Task: estimate the r²SCAN, for the best-conducting or the mean polarisation result for SrCu₂As₂ (I4/mmm).
Answer: energy of the lowest plasmon for the best-conducting or the mean polarisation 14.63 eV

Q: What does r²SCAN+rVV10, for the best-conducting or the mean polarisation give for LuSe₃ (Cmcm)?
A: The energy of the lowest plasmon for the best-conducting or the mean polarisation is 19.32 eV.

Task: estimate the r²SCAN+rVV10, for the best-conducting or the mean polarisation result for BaPt (P6₃/mmc) (remark: above a zero of ε1 at 0.24 eV that is too damped to count).
Answer: energy of the lowest plasmon for the best-conducting or the mean polarisation 7.74 eV

Q: What does PBEsol, for the best-conducting or the mean polarisation give for SrCu₂Ge (R3̄m) (wavelength: 633, thickness: 10)?
A: The energy of the lowest plasmon for the best-conducting or the mean polarisation is 11.76 eV.

Task: estimate the r²SCAN, for the best-conducting or the mean polarisation result for PdAuAl₄ (P4/mmm).
Answer: energy of the lowest plasmon for the best-conducting or the mean polarisation 2.54 eV

Task: estimate the r²SCAN+rVV10, for the best-conducting or the mean polarisation result for BiTaS₂ (P6̄m2).
Answer: energy of the lowest plasmon for the best-conducting or the mean polarisation 20.14 eV

Q: What does PBEsol, for the best-conducting or the mean polarisation give for LiCuGa (P6₃/mmc) (wavelength: 250, thickness: 10)?
A: The energy of the lowest plasmon for the best-conducting or the mean polarisation is 13.39 eV.

Q: What does r²SCAN, for the best-conducting or the mean polarisation give for YSn₃Te₄ (Pm3̄m)?
A: The energy of the lowest plasmon for the best-conducting or the mean polarisation is 0.94 eV.

Q: What does r²SCAN, for the best-conducting or the mean polarisation give for Hf₂HgB₂Te (P3m1) (wavelength: 1064, thickness: 10)?
A: The energy of the lowest plasmon for the best-conducting or the mean polarisation is 18.52 eV.

Q: What does r²SCAN+rVV10, for the best-conducting or the mean polarisation give for Ti₆C₃O₄ (R3̄m) (wavelength: 633, thickness: 10)?
A: The energy of the lowest plasmon for the best-conducting or the mean polarisation is 1.71 eV.

Task: estimate the r²SCAN, for the best-conducting or the mean polarisation result for B2 ScPt (Pm3̄m).
Answer: energy of the lowest plasmon for the best-conducting or the mean polarisation 2.63 eV

Q: What does r²SCAN, for the best-conducting or the mean polarisation give for In4SiP (P-3m1)?
A: The energy of the lowest plasmon for the best-conducting or the mean polarisation is 12.75 eV.

Q: What does r²SCAN, for the best-conducting or the mean polarisation give for Heusler ScPd2In (Fm-3m)?
A: The energy of the lowest plasmon for the best-conducting or the mean polarisation is 11.81 eV.

Q: What does r²SCAN, for the best-conducting or the mean polarisation give for LiMg₂In₃ (Pmma)?
A: The energy of the lowest plasmon for the best-conducting or the mean polarisation is 11.60 eV.

Task: estimate the r²SCAN, for the best-conducting or the mean polarisation result for KBi₂Te₄ (P4/mmm).
Answer: energy of the lowest plasmon for the best-conducting or the mean polarisation 5.22 eV

Task: estimate the PBEsol, for the best-conducting or the mean polarisation result for LiMgCdSn (F-43m) (wavelength: 250, thickness: 10) (remark: above a zero of ε1 at 0.71 eV that is too damped to count).
Answer: energy of the lowest plasmon for the best-conducting or the mean polarisation 10.93 eV

Task: estimate the PBEsol, for the best-conducting or the mean polarisation result for ZrIrPt (Pnma) (wavelength: 450, thickness: 10).
Answer: energy of the lowest plasmon for the best-conducting or the mean polarisation 13.05 eV

Task: estimate the r²SCAN, for the best-conducting or the mean polarisation result for Nb2VSiC (Cmcm).
Answer: energy of the lowest plasmon for the best-conducting or the mean polarisation 21.30 eV

Q: What does r²SCAN, for the best-conducting or the mean polarisation give for Y₂Se (P3̄m1)?
A: The energy of the lowest plasmon for the best-conducting or the mean polarisation is 11.81 eV.

Task: estimate the r²SCAN, for the best-conducting or the mean polarisation result for CaPtSn (F4̄3m).
Answer: energy of the lowest plasmon for the best-conducting or the mean polarisation 6.23 eV

Task: estimate the r²SCAN, for the best-conducting or the mean polarisation result for cubic dizirconium carbide (Fd3̄m).
Answer: energy of the lowest plasmon for the best-conducting or the mean polarisation 16.48 eV

Q: What does PBEsol, for the best-conducting or the mean polarisation give for Ti₂Ag₂Al (I4/mmm) (wavelength: 300, thickness: 10) (remark: above a zero of ε1 at 0.73 eV that is too damped to count)?
A: The energy of the lowest plasmon for the best-conducting or the mean polarisation is 11.95 eV.

Task: estimate the PBE, for the best-conducting or the mean polarisation result for CaIn₄Sn₃ (P4/mmm) (wavelength: 532, thickness: 10).
Answer: energy of the lowest plasmon for the best-conducting or the mean polarisation 11.60 eV

Q: What does r²SCAN+rVV10, for the best-conducting or the mean polarisation give for Na₂TaWO₆ (P4/mmm)?
A: The energy of the lowest plasmon for the best-conducting or the mean polarisation is 1.81 eV.

Q: What does PBEsol, for the best-conducting or the mean polarisation give for CaSn (Cmmm) (wavelength: 555, thickness: 10)?
A: The energy of the lowest plasmon for the best-conducting or the mean polarisation is 12.05 eV.

Q: What does r²SCAN, for the best-conducting or the mean polarisation give for SrCd₄ (Imma)?
A: The energy of the lowest plasmon for the best-conducting or the mean polarisation is 8.29 eV.

Q: What does r²SCAN, for the best-conducting or the mean polarisation give for A15 Mo3Pt (Pm-3n)?
A: The energy of the lowest plasmon for the best-conducting or the mean polarisation is 11.14 eV.

Q: What does r²SCAN, for the best-conducting or the mean polarisation give for Mg2Pd (I4/mmm)?
A: The energy of the lowest plasmon for the best-conducting or the mean polarisation is 10.71 eV.

Task: estimate the r²SCAN+rVV10, for the best-conducting or the mean polarisation result for NaAl5Ge (P4/nmm) (wavelength: 633, thickness: 10).
Answer: energy of the lowest plasmon for the best-conducting or the mean polarisation 15.17 eV

Q: What does r²SCAN, for the best-conducting or the mean polarisation give for Li5CuSn2 (I-42d)?
A: The energy of the lowest plasmon for the best-conducting or the mean polarisation is 2.15 eV.

Q: What does PBEsol, for the best-conducting or the mean polarisation give for TaVP (I4/mmm) (wavelength: 450, thickness: 10)?
A: The energy of the lowest plasmon for the best-conducting or the mean polarisation is 22.15 eV.

Task: estimate the r²SCAN+rVV10, for the best-conducting or the mean polarisation result for ThCuSi (P6₃/mmc) (remark: above a zero of ε1 at 0.66 eV that is too damped to count).
Answer: energy of the lowest plasmon for the best-conducting or the mean polarisation 14.86 eV